{"formula": "rhombohedral lithium cyanate (LiOCN)", "sg": "R3m", "xc": "at 0 K, r2SCAN", "largest clamped Pockels coefficient r [pm/V]": 6.98, "largest clamped n³r [pm/V]": 28.6, "clamped n³r over the permittivity along the field in the best direction [pm/V]": 3.88}
{"formula": "triclinic KAu(IO3)4", "sg": "P1", "xc": "at 0 K, r2SCAN", "largest clamped Pockels coefficient r [pm/V]": 11.87, "largest clamped n³r [pm/V]": 101.2, "clamped n³r over the permittivity along the field in the best direction [pm/V]": 12.18}
{"formula": "tetragonal MgSnP2", "sg": "I-42d", "xc": "at 0 K, r2SCAN", "largest clamped Pockels coefficient r [pm/V]": 3.27, "clamped n³r in the best direction [pm/V]": 76.2, "largest clamped n³r over the permittivity along the field [pm/V]": 7.18}
{"formula": "monoclinic AuAlGeSe4", "sg": "Pc", "xc": "at 0 K, r2SCAN", "largest clamped Pockels coefficient r [pm/V]": 6.29, "clamped n³r in the best direction [pm/V]": 139.9, "largest clamped n³r over the permittivity along the field [pm/V]": 12.81}
{"formula": "tetragonal Tl2HgI4", "sg": "I-42m", "xc": "at 0 K, r2SCAN+rVV10", "largest clamped Pockels coefficient r [pm/V]": 14.75, "clamped n³r in the best direction [pm/V]": 212.9, "largest clamped n³r over the permittivity along the field [pm/V]": 8.59}
{"formula": "trigonal Rb2TlSn3F9", "sg": "P3c1", "xc": "at 0 K, r2SCAN", "largest clamped Pockels coefficient r [pm/V]": 2.65, "clamped n³r in the best direction [pm/V]": 11.9, "largest clamped n³r over the permittivity along the field [pm/V]": 1.43}
{"formula": "monoclinic NaCaBiSe3", "sg": "Cm", "xc": "at 0 K, r2SCAN+rVV10", "largest clamped Pockels coefficient r [pm/V]": 71.27, "largest clamped n³r [pm/V]": 2479.4, "clamped n³r over the permittivity along the field in the best direction [pm/V]": 86.60}
{"formula": "AgAlGeSe4", "sg": "I-4", "xc": "at 0 K, r2SCAN", "largest clamped Pockels coefficient r [pm/V]": 6.08, "clamped n³r in the best direction [pm/V]": 99.9, "largest clamped n³r over the permittivity along the field [pm/V]": 11.22}
{"formula": "monoclinic K4HfTiO6", "sg": "Cm", "xc": "at 0 K, r2SCAN", "largest clamped Pockels coefficient r [pm/V]": 4.46, "clamped n³r in the best direction [pm/V]": 25.9, "largest clamped n³r over the permittivity along the field [pm/V]": 1.56}
{"formula": "RbTaO3", "sg": "R3m", "xc": "at 0 K, PBEsol", "largest clamped Pockels coefficient r [pm/V]": 78.52, "largest clamped n³r [pm/V]": 1001.7, "largest clamped n³r over the permittivity along the field [pm/V]": 10.51}
{"formula": "orthorhombic Rb2AgVSe4", "sg": "Fddd", "xc": "at 0 K, the Pockels tensor", "largest clamped Pockels coefficient r [pm/V]": 0.00, "clamped n³r over the permittivity along the field in the best direction [pm/V]": 0.00, "largest clamped n³r [pm/V]": 0.00}
{"formula": "hexagonal potassium aluminum tetrafluoride (KAlF4)", "sg": "P-62m", "xc": "at 0 K, r2SCAN", "largest clamped Pockels coefficient r [pm/V]": 2.43, "clamped n³r in the best direction [pm/V]": 6.2, "largest clamped n³r over the permittivity along the field [pm/V]": 0.62}
{"formula": "rhombohedral InAlSe3", "sg": "R3m", "xc": "at 0 K, r2SCAN", "largest clamped Pockels coefficient r [pm/V]": 6.46, "largest clamped n³r [pm/V]": 83.7, "largest clamped n³r over the permittivity along the field [pm/V]": 12.78}
{"formula": "rhombohedral Ba2PaSbO6", "sg": "R3", "xc": "at 0 K, r2SCAN", "largest clamped Pockels coefficient r [pm/V]": 37.93, "largest clamped n³r [pm/V]": 426.2, "clamped n³r over the permittivity along the field in the best direction [pm/V]": 8.77}
{"formula": "rhombohedral AgHS", "sg": "R3m", "xc": "at 0 K, r2SCAN", "largest clamped Pockels coefficient r [pm/V]": 7.19, "largest clamped n³r [pm/V]": 104.4, "clamped n³r over the permittivity along the field in the best direction [pm/V]": 12.60}
{"formula": "monoclinic BiGaO3", "sg": "Cm", "xc": "at 0 K, r2SCAN", "largest clamped Pockels coefficient r [pm/V]": 24.83, "clamped n³r in the best direction [pm/V]": 291.4, "largest clamped n³r over the permittivity along the field [pm/V]": 9.57}
{"formula": "triclinic PbCd5Ti7O20", "sg": "P1", "xc": "at 0 K, r2SCAN", "largest clamped Pockels coefficient r [pm/V]": 35.59, "largest clamped n³r [pm/V]": 463.6, "clamped n³r over the permittivity along the field in the best direction [pm/V]": 7.76}
{"formula": "cubic CsBaIrH6", "sg": "F-43m", "xc": "at 0 K, r2SCAN", "largest clamped Pockels coefficient r [pm/V]": 8.31, "largest clamped n³r over the permittivity along the field [pm/V]": 5.47, "clamped n³r in the best direction [pm/V]": 51.4}
{"formula": "epsilon-VO(PO4)", "sg": "Cc", "xc": "at 0 K, r2SCAN", "largest clamped Pockels coefficient r [pm/V]": 10.64, "clamped n³r in the best direction [pm/V]": 88.9, "largest clamped n³r over the permittivity along the field [pm/V]": 7.68}
{"formula": "monoclinic NaSbP2S6", "sg": "P21", "xc": "at 0 K, r2SCAN", "largest clamped Pockels coefficient r [pm/V]": 12.80, "clamped n³r in the best direction [pm/V]": 160.0, "largest clamped n³r over the permittivity along the field [pm/V]": 13.51}
{"formula": "tetragonal Cs2BrClF2", "sg": "I4mm", "xc": "at 0 K, r2SCAN", "largest clamped Pockels coefficient r [pm/V]": 19.41, "largest clamped n³r [pm/V]": 122.5, "clamped n³r over the permittivity along the field in the best direction [pm/V]": 9.93}
{"formula": "tetragonal BaPbW2O8", "sg": "I-4", "xc": "at 0 K, r2SCAN", "largest clamped Pockels coefficient r [pm/V]": 6.70, "clamped n³r in the best direction [pm/V]": 51.5, "largest clamped n³r over the permittivity along the field [pm/V]": 1.92}
{"formula": "orthorhombic dicesium zinc tetrachloride (Cs2ZnCl4)", "sg": "Pnma", "xc": "at 0 K, the Pockels tensor", "largest clamped Pockels coefficient r [pm/V]": 0.00, "clamped n³r over the permittivity along the field in the best direction [pm/V]": 0.00, "largest clamped n³r [pm/V]": 0.00}
{"formula": "monoclinic Rb2PbGeBr6", "sg": "P21", "xc": "at 0 K, r2SCAN", "largest clamped Pockels coefficient r [pm/V]": 3.25, "clamped n³r over the permittivity along the field in the best direction [pm/V]": 1.66, "largest clamped n³r [pm/V]": 24.3}
{"formula": "monoclinic CsSb4F13", "sg": "C2", "xc": "at 0 K, r2SCAN", "largest clamped Pockels coefficient r [pm/V]": 6.83, "clamped n³r in the best direction [pm/V]": 27.1, "largest clamped n³r over the permittivity along the field [pm/V]": 2.25}
{"formula": "tetragonal Li2CaHfO4", "sg": "I-4m2", "xc": "at 0 K, r2SCAN", "largest clamped Pockels coefficient r [pm/V]": 1.98, "clamped n³r in the best direction [pm/V]": 13.2, "largest clamped n³r over the permittivity along the field [pm/V]": 0.65}
{"formula": "monoclinic Ba2CdZnO4", "sg": "Cm", "xc": "at 0 K, r2SCAN", "largest clamped Pockels coefficient r [pm/V]": 6.59, "clamped n³r in the best direction [pm/V]": 56.1, "largest clamped n³r over the permittivity along the field [pm/V]": 2.50}
{"formula": "triclinic LiVMo3O12", "sg": "P1", "xc": "at 0 K, r2SCAN+rVV10", "largest clamped Pockels coefficient r [pm/V]": 85.94, "largest clamped n³r [pm/V]": 1266.9, "clamped n³r over the permittivity along the field in the best direction [pm/V]": 24.28}
{"formula": "monoclinic CdZn3Ti2O8", "sg": "C2", "xc": "at 0 K, r2SCAN", "largest clamped Pockels coefficient r [pm/V]": 13.55, "clamped n³r in the best direction [pm/V]": 140.7, "largest clamped n³r over the permittivity along the field [pm/V]": 5.77}
{"formula": "KTlAl2Te4", "sg": "I-4", "xc": "at 0 K, r2SCAN", "largest clamped Pockels coefficient r [pm/V]": 12.17, "clamped n³r in the best direction [pm/V]": 223.1, "largest clamped n³r over the permittivity along the field [pm/V]": 12.96}
{"formula": "defect chalcopyrite zinc thiogallate", "sg": "I-4", "xc": "at 0 K, r2SCAN+rVV10", "largest clamped Pockels coefficient r [pm/V]": 2.77, "clamped n³r in the best direction [pm/V]": 36.4, "largest clamped n³r over the permittivity along the field [pm/V]": 4.27}
{"formula": "monoclinic TlSbP2S6", "sg": "P21", "xc": "at 0 K, r2SCAN+rVV10", "largest clamped Pockels coefficient r [pm/V]": 10.45, "clamped n³r in the best direction [pm/V]": 165.1, "largest clamped n³r over the permittivity along the field [pm/V]": 12.62}